Simulation summary

Compound  Symmetry  System  Method  Remark  Result
wurtzite CdSe  P63mc  interstitial Ti  r²SCAN+rVV10 with HSE06 band edges  a lower state may be missing; an unsure finite-size correction; such peaks were too low in GaN  emission peak if radiative (electron capture at charge +3) 0.85 eV
the aqueous cleavage of the Ga-P bond of Ga(OH)2(H2O)-PH2 (a cluster model of GaP) by HCl  -  3 further explicit waters, etchant at 1 mol/L, its parts already together, a path on which the metal first binds the new group  LC-ωPBE-D3(BJ)/SMD//B3LYP-D4  this method missed its lab check; includes the metal's uptake of water; the metal may hold too few waters  Gibbs energy of the reactant complex relative to the separated reactants (25 °C) -25.5 kJ/mol; Gibbs energy of the first intermediate relative to the separated reactants (with the bond whole and a new group other than water on the metal, 25 °C) -56.4 kJ/mol; Gibbs energy of the second transition state relative to the separated reactants (3 H transfers, 25 °C) 4.8 kJ/mol; Gibbs energy of the second intermediate relative to the separated reactants (with the bond whole and a new group other than water on the metal, 25 °C) -38.5 kJ/mol; Gibbs energy of the product complex relative to the separated reactants (25 °C) -43.9 kJ/mol
β-SiC  -  vacant Si site (Va_Si), total spin moment of 2 μB in the 0 charge state and 3 μB in the -1 charge state, with a metastable structure in the 0 charge state  HSE06  may be a broken-symmetry spin state  transition level above valence band (0/-1) 1.32 eV; transition level below conduction band (0/-1) 0.90 eV
InGaZnO4 (amorphous)  -  O atom (neighbours Zn at 1.99 Å (which has 5 O), In at 2.03 Å (5 O), In at 2.05 Å (5 O); 1.57 Å from the defect) at an O vacancy (charge +1; the missing O was bonded to 3 In and 1 Ga; nearest metals In at 2.0 Å, In at 2.1 Å, In at 2.4 Å, Ga at 2.4 Å and Ga at 2.9 Å)  HSE06 on r²SCAN geometries  a learned potential made the glass; this form is never the stable one in HSE06  net s spin on the atom (in its PAW sphere) 0.007 electrons; net p spin on the atom (in its PAW sphere) 0.053 electrons
gaseous MoCp2(OH)  -  name: bis(cyclopentadienyl)(hydroxo)molybdenum  ωB97X-D3(BJ)  -  shortest Mo-C distance (center to ligand) 2.263 Å; longest Mo-C distance (center to ligand) 2.315 Å; Mo-O distance 2.011 Å; Cp-Mo-Cp angle 145 degrees; smallest Cp-Mo-O angle 105 degrees; largest Cp-Mo-O angle 111 degrees
bare Ru(0001)  -  ordered monolayer of the alcohol C4H10O (R-OH → RO* + ½ H2, R = butyl)  BEEF-vdW on rev-vdW-DF2 geometries  not checked against measurements; a small difference, which magnifies errors  reaction energy per added molecule (on going from 3.97 to 4.54 per nm², negative if favourable) 0.0 eV; reaction energy per added molecule (on going from 4.54 to 5.29 per nm², negative if favourable) -0.4 eV
diamond (Fd-3m) with B on 1.56% of the C sites (2.8×10²¹ cm⁻³)  -  periodic array of neutral dopants, at the undoped r2SCAN lattice, no spin-orbit coupling  HSE06 on r²SCAN geometries  this method missed its lab check  calculated change in the band gap (undoped host with as many holes in jellium) -0.054 eV; optical effective mass (undoped host with as many holes in jellium) 0.506 m_e; unscreened plasma energy (undoped host with as many holes in jellium) 2.75 eV
clean Si(111)-2×2 with adatoms  -  band of the Si-Si stretch of SiH3 bonded to Si (mixed with the Si-Si stretch of SiH2 bonded to two Si; motion of the slab's own bonds; one mode per cell) at the reacting site after the step Si2H6(g) → Si2H5* + H* (at an adatom and the nearest rest atom (bare Si and bare Si)), supercell cross-section 1.5 nm²  rev-vdW-DF2  not checked against measurements; the product may have lower forms  infrared intensity (per cell, field normal to the surface) 0.6 km/mol
a-SiCN:H (39 at.% H, Si36N22C28H54)  -  reaction Si-C + HBr → Si-Br + H-C of one molecule with one Si-C bond, once the molecule has reacted with one 1.87 Å bond taken as typical, where the attacked silicon was bonded to 1 N and 3 C and the departing carbon to 2 H and 2 Si, making angles of 105°, 113° and 117° with the bond  r²SCAN+rVV10  the glass is a bond-switching model  distance from the attacked Si to the leaving C 3.48 Å; distance from the attacked Si to the molecule's Br 2.24 Å; distance from the molecule's Br to the transferred H 2.81 Å; distance from the leaving C to the transferred H 1.09 Å
α-cristobalite SiO2(101) with 4.9 single silanols per nm²  -  reaction O-SiMe2(NMe2)* + H2O2 → O-SiMe2(OOH)* + HNMe2 (co-reactant's ligand exchange; following O-H* + SiMe2(NMe2)2 → O-SiMe2(NMe2)* + HNMe2; the grafted Si is bonded to one O of the surface), 1.63 nm² cell  RPBE//r²SCAN+rVV10  not checked against measurements  adsorption energy before reaction (negative if bound) -0.27 eV; reaction energy (from the separated reactants to the separated products) -0.57 eV; reaction energy (from the separated reactants to the separated products, at the best site found) -0.64 eV; reaction energy (from the separated reactants to the adsorbed products, before desorption) -0.96 eV; desorption energy of the gaseous product 0.40 eV
a stack of La-doped HfO2/SiO2 on Si(001)  -  interface 4, the lower (001) face of Si against SiO2  TASK  one small model of the interface; the same calculation in HSE06 missed its lab check  valence band offset (VBM of Si less that of amorphous SiO2) 3.47 eV; conduction band offset (CBM of amorphous SiO2 less that of Si) 4.03 eV
gaseous ZrHF2  -  name: difluorohydridozirconium  ωB97X-D3(BJ)  -  Zr-H distance 1.875 Å; Zr-F distance (center to ligand) 1.910 Å; F-Zr-F angle 125 degrees; F-Zr-H angle 118 degrees
Al3Sc  Pm-3m, no. 221  Cu-on-Al substitution (Cu_Al), chemical potentials bounded by the elemental phases or spontaneous vacancy formation, competing compounds not considered  r²SCAN  not checked against measurements  solution energy (Al-rich, Cu from bulk Cu) 0.08 eV; solution energy (Sc-rich, Cu from bulk Cu) -0.57 eV
beta-Ga2O3  -  As-on-O substitution (As_O), charge 0, spin 1/2, on the O site with 3 Ga at a mean 1.91 Å, about Cs symmetry, nucleus: Ga with 4 O at 1.84 to 1.87 Å, 3.02 Å from the atom with the most spin, mean of 2 alike  r²SCAN on HSE06 geometries  this charge is never the stable one  quadrupole coupling eQVzz/h of ⁶⁹Ga 18.6 MHz; net spin on the atom (in its Voronoi cell) 0.012 electrons
clean molybdenum (110) surface  -  ordered monolayer of the sulfonic acid C12H26O3S (R-SO3H → RSO3* + ½ H2, R = dodecyl), 4.77 molecules/nm², 1 per cell  rev-vdW-DF2  -  number of gauche bonds in the tails 0 per cell; mean number of bonds to the surface 3 per molecule; mean bond length from the molecule's O to the surface's Mo 2.25 Å
the reaction CCCHO* + O* → CCCO* + OH* on Rh(211)  -  -  RPBE//rev-vdW-DF2  not checked against measurements  reaction energy (each species adsorbed separately) -0.81 eV
SiClI adsorbed on Si/Ti-terminated C54-TiSi2(131) (axes a < b < c)  -  -  rev-vdW-DF2  this method missed its lab check  formation energy (against HCl(g), SiH4(g), HI(g) and H2(g)) -3.87 eV
gas-phase reaction NiCl2(PMe3)2 → NiCl2(PMe3) + PMe3  -  -  PBE0-D3(BJ)  this method missed its lab check; a ground state's spin is unsure  bond dissociation enthalpy at 298 K 131.7 kJ/mol; reaction entropy at 298 K and 1 bar 214 J/(mol K)
isolated Sr⁰–Nb⁰ atom pair  -  CM-frame energies, classical scattering off the repulsive wall of the lowest electronic state found  scalar-relativistic LDA  not checked against measurements  momentum-transfer cross section (at 100 eV) 4.85 Å²; momentum-transfer cross section (at 300 eV) 3.07 Å²; momentum-transfer cross section (at 1000 eV) 1.65 Å²; momentum-transfer cross section (at 3000 eV) 0.855 Å²
LaAlGe  I4_1md, no. 109  r2SCAN lattice parameters and atomic positions  PBEsol + Boltzmann transport with a constant mean free path  not checked against measurements  transverse orbital magnetoresistance Δρ/ρ (averaged over three axes, with field times mean free path at 100 T nm) 8.8 %; transverse orbital magnetoresistance Δρ/ρ (averaged over three axes, with field times mean free path at 1000 T nm) 290 %; longitudinal orbital magnetoresistance Δρ/ρ (averaged over three axes, with field times mean free path at 100 T nm) 1.9 %; longitudinal orbital magnetoresistance Δρ/ρ (averaged over three axes, with field times mean free path at 1000 T nm) 20 %
pristine W(110)  -  reaction [C2H5O]* + HfCp(NMe2)3 → NMe2* + [C2H5O]Hf(C5H5)(NMe2)2 (HfCp(NMe2)3 = (cyclopentadienyl)tris(dimethylamido)hafnium) at a full inhibitor layer of ethanol (bound by EtOH → C2H5O* + ½ H2; 6.7 per nm²), cell footprint 1.48 nm², gas pressure set to 10 Pa  transition-state theory on rev-vdW-DF2//r²SCAN+rVV10  not checked against measurements; an inhibitor lifts off the surface, over an unknown barrier; from a constrained structure, not a true saddle; the final products' energy is unknown; with estimated vibrations  log10 of the net rate per site in s⁻¹, ignoring competing reactions (150 °C) -56.6; log10 of the net rate per site in s⁻¹, ignoring competing reactions (250 °C) -47.1; log10 of the net rate per site in s⁻¹, ignoring competing reactions (350 °C) -40.7
Ge(100)-p(2×2) (clean, buckled dimers)  -  reacted SiCl4 (split into Cl3Si (on Ge) and Cl (on Ge)), at a coverage of 0.78/nm²  r²SCAN on r²SCAN+rVV10 geometries  other products may be lower  shift of the vacuum level by the adsorbate (relative to the adsorbate-free surface) 0.43 eV
amorphous indium zinc oxide with an atomic In:Zn ratio of 1:2  -  O atom (bonded to 1 In and 3 Zn; 3.95 Å from the defect) at an O vacancy (charge 0; the missing O was bonded to 2 In and 2 Zn; nearest metals In at 2.0 Å, Zn at 2.0 Å, Zn at 2.1 Å, In at 2.4 Å and Zn at 3.4 Å)  LAK on r²SCAN geometries  such values missed their lab check; a learned potential made the glass; it may ionize in a larger cell  quadrupole coupling C_Q of ¹⁷O 1.26 MHz
dissociative attachment process e + GaFCl → F + GaCl⁻ in the gas phase  -  -  CCSD(T)//ωB97X-D3(BJ)  not checked against measurements  thermochemical threshold energy at 0 K 2.88 eV